We ran r²SCAN on Ba2Sr2Pd (space group P4/mmm) and found that its g(E_F) is 0.78 per eV per atom.